First-principles data

TiAlCo$_6$ (P4/mmm, no. 123) | MACE-MPA-0 (machine-learned potential) | incompressibility: 172 GPa
InGa7Sb8 (P3m1) | PET-MAD-S 1.6+D3(BJ) (machine-learned potential) | incompressibility: 50 GPa